formula  space group  system  functional  remark  result
FeTeMoO6  P21212  -  r2SCAN+rVV10  not the ground state  E$_{form}$ -1.63 eV per atom
CrZr$_6$As$_2$  P$\bar{6}$2m, no. 189  under 10 GPa  optB88-vdW  -  mean density of states in a window of roughly ±0.2 eV centred on E$_F$ 0.767 states/eV per atom
KLiZnO2  C2/m  +1.2% uniaxial strain along [001]  SevenNet-l3i5 (machine-learned potential)  -  strain energy 0.556 meV atom⁻¹; σ$_{uniaxial}$ (tensile > 0) 1.102 GPa
Mn$_2$V$_6$Hf  C2/m, no. 12  -  PBEsol  -  wavenumber of the lowest-lying optical phonon at the Brillouin zone centre (negative if imaginary) 79.55 cm-1
Al$_4$NiY$_2$Ge$_2$  I4/mmm, no. 139  under biaxial strain of -2.4% in the (110) plane  PBEsol  -  strain energy 16.02 meV atom⁻¹; average in-plane normal stress (+ tensile, − compressive) -6.169 GPa
TaNb2Ni2Al7  Cm  -  BEEF-vdW  -  cell volume per atom 15.3 Å³ per atom
ZnAg$_2$GeS$_2$Se$_2$  Fmm2, no. 42  -  SevenNet-0 (machine-learned potential)  without LO-TO splitting  top zone-centre optical mode 309 cm-1
TiTaO4  I-4m2  -  SevenNet-l3i5 (machine-learned potential)  without LO-TO splitting  top zone-centre optical mode 519 cm-1
MoVN$_2$  Pmm2, no. 25  -  r²SCAN  -  cell volume per atom 9.3 Å³ per atom
MoRu3Si2  P4/mmm  -  PBEsol  -  bulk elastic modulus 291 GPa
Sb6SeS5  P1  -  HSE06+D3(BJ)  -  theoretical band gap 0.00 eV
Pb2P2O7  C2/m  -  mBJ  -  average electron effective mass 0.75 mₑ
V$_3$TiO$_8$  Pm, no. 6  applied [100]–[010] shear of +1.2%  PBEsol  -  total magnetic moment per atom 0.25 μB per atom
CdZnS2  P3m1  -2% biaxial strain in the (0001) plane  PBEsol  -  theoretical lowest direct bandgap 1.201 eV
Bi$_4$SnS$_7$  Cm, no. 8  uniaxially strained by -4.5% along [100], zero transverse strain  PBEsol  -  theoretical lowest direct bandgap 0.199 eV
CoSc$_2$Mg$_2$  I4/mmm, no. 139  under 8 GPa  LAK  doubtful  mean density of states in a window of roughly ±0.2 eV centred on E$_F$ 0.292 states/eV per atom
PrFeSi  P4/nmm  -  PBEsol+DMFT  -  largest screened d-shell local moment in the paramagnetic phase 0.276 Bohr magnetons; maximum equal-time d-shell moment 1.716 Bohr magnetons; quasi-particle mass in units of the bare band mass 1.257
AgYSe$_2$  C2/m, no. 12  under biaxial strain of -3% in the (100) plane  SCAN+rVV10  -  average electron effective mass 0.66 mₑ
FeCu$_2$GeSe$_4$  Pmn2$_1$, no. 31  -  PBEsol+DMFT  not the ground state  theoretical band gap 0.00 eV
Al$_2$Cd$_2$Te$_4$Se  P$\bar{3}$m1, no. 164  -  vdW-DF-cx  -  cell volume per atom 29.9 Å³ per atom
C$_{18}$H$_{10}$I$_2$N$_2$  P2$_1$/c, no. 14  -  HSE06+D3  -  theoretical band gap 2.88 eV
NbTiSc$_2$Ge$_2$  P$\bar{4}$m2, no. 115  -  PET-OMAD-S (machine-learned potential)  -  G$_{VRH}$ 41.91 GPa; modulus of elasticity (Hill average) 109.9 GPa; c$_{11}$ 121.2 GPa; c$_{12}$ 99.11 GPa; c$_{13}$ 59.65 GPa; c$_{33}$ 198.8 GPa
AuScMg  P$\bar{6}$2m, no. 189  -  r2SCAN-L  doubtful: it includes the strain energy of another functional's geometry  E$_{form}$ -0.57 eV per atom
NiY$_6$Ge$_2$  P$\bar{6}$2m, no. 189  under biaxial strain of +2% in the (10$\bar{1}$0) plane  HSE06  -  mean density of states in a window of roughly ±0.2 eV centred on E$_F$ 0.907 states/eV per atom